Crystal, Symmetry, Functional, Electronic permittivity in HSE06
ZrGeO₄ (zirconium orthogermanate), I4₁/amd, "HSE06, on the structure from r2SCAN", 3.92
Na₂ZnO₂, P2₁/c, "HSE06, on the structure from r2SCAN", 3.01
Na2Ti3O7, P21/m, "HSE06, on the structure from r2SCANh", 3.82
yavapaiite-type BaHf(PO₄)₂, -, "HSE06, on the structure from r2SCAN", 2.72
Gd3Ga5O12, Ia-3d, "HSE06, on the structure from r2SCAN", 3.75
hexagonal gadolinium indate, -, "HSE06, on the structure from r2SCAN", 3.91
FeTiO₃ (iron titanium trioxide), P1̄, "HSE06, on the structure from r2SCAN+U", 5.27
BaB₂Se₆, Cmce, "HSE06, on the structure from r2SCAN+rVV10", 5.63